## CuNi (Pm-3m, No. 221), Ge<sub>Cu</sub>, 25% Ge-doped
LDA (VWN) results
electronic density of states near the Fermi level (within about 0.4 eV): 0.603 states/eV per atom

## NbTa<sub>2</sub>C<sub>3</sub> (R32, No. 155)
PBE results
electronic density of states near the Fermi level (within about 0.4 eV): 0.735 states/eV per atom

## MoTi<sub>2</sub>Hf<sub>3</sub>N<sub>6</sub> (P-62m, No. 189)
rSCAN results
electronic density of states near the Fermi level (within about 0.4 eV): 0.336 states/eV per atom

## CdSnSeTe (R3m, No. 160), Sn<sub>Te</sub><sup>×</sup>, calculated in a cell of 28 atoms
revPBE results
electronic density of states near the Fermi level (within about 0.4 eV): 0.234 states/eV per atom

## TaMoSe3Te (P3m1), V substituting for Ta, 1 in 4
PBE+D3(BJ) results
remark: doubtful: the cells may differ in a second way, such as a distortion that only some of them made, so their differences needn't come from the stated change
electronic density of states near the Fermi level (within about 0.4 eV): 0.363 states/eV per atom

## IrNbTa<sub>2</sub> (Fm-3m, No. 225)
r2SCAN+rVV10 results
electronic density of states near the Fermi level (within about 0.4 eV): 0.437 states/eV per atom

## NiRu (R-3m, No. 166)
LDA results
electronic density of states near the Fermi level (within about 0.4 eV): 1.350 states/eV per atom

## ordered Sn<sub>0.375</sub>Si<sub>0.125</sub>Ge<sub>0.5</sub> (P-43m, No. 215)
PBEsol results
electronic density of states near the Fermi level (within about 0.4 eV): 0.063 states/eV per atom
shear modulus (VRH average): 35.18 GPa
isotropic Young's modulus in the Voigt–Reuss–Hill (VRH) scheme: 87.70 GPa
SiGe–SnGe mixing energy (F-43m endmembers as reference): 28.69 meV per atom

## Ti<sub>2</sub>HfN<sub>3</sub> (P-3m1, No. 164)
LDA results
electronic density of states near the Fermi level (within about 0.4 eV): 0.365 states/eV per atom

## Mn<sub>2</sub>CdS<sub>4</sub> (Fd-3m, No. 227)
PW91 results
remark: not the ground state
electronic density of states near the Fermi level (within about 0.4 eV): 0.471 states/eV per atom
spin polarisation of the electronic states near the Fermi level: 78.63 %
maximum site-projected spin moment: 3.804 Bohr magnetons

## orthorhombic PdGe, B<sub>i</sub><sup>×</sup>, calculated in a cell of 32 atoms
PBEsol results
electronic density of states near the Fermi level (within about 0.4 eV): 0.325 states/eV per atom

## Mo<sub>3</sub>Ta<sub>3</sub>N<sub>4</sub> (P4mm, No. 99), O<sub>N</sub> (site 4 of 4), 12.5% O-doped
r2SCAN+D3(BJ)-ATM results
electronic density of states near the Fermi level (within about 0.4 eV): 0.308 states/eV per atom

## Co<sub>4</sub>MoTa (F-43m, No. 216), Nb<sub>Ta</sub>, site fraction 1/4
r2SCAN results
electronic density of states near the Fermi level (within about 0.4 eV): 1.545 states/eV per atom

## ordered Hf<sub>0.5</sub>Zr<sub>0.5</sub>C (R-3m, No. 166)
PBEsol results
remark: doubtful
electronic density of states near the Fermi level (within about 0.4 eV): 0.142 states/eV per atom

## NbHfCN (P3m1, No. 156)
PBE results
electronic density of states near the Fermi level (within about 0.4 eV): 0.197 states/eV per atom

## YNi5 (P6/mmm), Sr substituting for Y, 1 in 6
r2SCAN results
electronic density of states near the Fermi level (within about 0.4 eV): 0.906 states/eV per atom
spin polarisation of the electronic states near the Fermi level: -56.32 %
total magnetic moment per cell: 12.35 Bohr magnetons
maximum site-projected spin moment: 0.546 Bohr magnetons

## Al<sub>2</sub>NbTi<sub>4</sub>C<sub>3</sub> (R3m, No. 160)
WC results
electronic density of states near the Fermi level (within about 0.4 eV): 0.349 states/eV per atom

## rutile-type RuO<sub>2</sub>
AM05 results
electronic density of states near the Fermi level (within about 0.4 eV): 0.647 states/eV per atom

## TaNb3C4 (Pm-3m), neutral Ta vacancy, 32-atom cell
PBE results
electronic density of states near the Fermi level (within about 0.4 eV): 0.338 states/eV per atom

## Ni<sub>6</sub>PdMn (P4/mmm, No. 123), Zn<sub>Ni</sub> (next to 4 Mn and 8 Ni), 4.17% Zn-doped
PBEsol results
electronic density of states near the Fermi level (within about 0.4 eV): 1.375 states/eV per atom
spin polarisation of the electronic states near the Fermi level: -27.02 %
total magnetic moment per cell: 26.65 Bohr magnetons
maximum site-projected spin moment: 3.021 Bohr magnetons

## MoB4 (Immm), neutral H interstitial, 40-atom cell
PBE results
electronic density of states near the Fermi level (within about 0.4 eV): 0.110 states/eV per atom

## IrCo<sub>2</sub>Mn<sub>3</sub>Ge<sub>6</sub> (Cmmm, No. 65)
RPBE results
electronic density of states near the Fermi level (within about 0.4 eV): 0.600 states/eV per atom
spin polarisation of the electronic states near the Fermi level: -0.26 %
maximum site-projected spin moment: 2.030 Bohr magnetons

## rock-salt TiC
PBEsol results
electronic density of states near the Fermi level (within about 0.4 eV): 0.156 states/eV per atom

## Hg<sub>2</sub>Mg (I4/mmm, No. 139)
PBE results
electronic density of states near the Fermi level (within about 0.4 eV): 0.340 states/eV per atom

## Al<sub>3</sub>Ga<sub>3</sub>Pt<sub>4</sub>La<sub>2</sub> (P6/mmm, No. 191)
PBE results
electronic density of states near the Fermi level (within about 0.4 eV): 0.397 states/eV per atom

## ordered Ge<sub>1.5</sub>Si<sub>1.5</sub>C (P3m1, No. 156)
PBE results
electronic density of states near the Fermi level (within about 0.4 eV): 0.264 states/eV per atom

## Al<sub>5</sub>Zn<sub>3</sub> (P2/m, No. 10)
r2SCAN results
electronic density of states near the Fermi level (within about 0.4 eV): 0.300 states/eV per atom

## SnAg<sub>3</sub> (P-6m2, No. 187)
WC+SOC results
electronic density of states near the Fermi level (within about 0.4 eV): 0.281 states/eV per atom

## Al<sub>3</sub>Cu<sub>5</sub> (C2/m, No. 12), Zn<sub>Cu</sub> (next to 2 Al and 10 Cu), site fraction 1/15
SCAN results
electronic density of states near the Fermi level (within about 0.4 eV): 0.267 states/eV per atom

## AlCu<sub>3</sub> (P4/mmm, No. 123)
PBE results
electronic density of states near the Fermi level (within about 0.4 eV): 0.294 states/eV per atom

## TiWPd2Si4 (P4/mmm), Cu substituting for Pd (14-fold site), 1 in 8
rev-vdW-DF2 results
electronic density of states near the Fermi level (within about 0.4 eV): 0.459 states/eV per atom

## CuAl5 (P-3m1)
PBEsol results
electronic density of states near the Fermi level (within about 0.4 eV): 0.374 states/eV per atom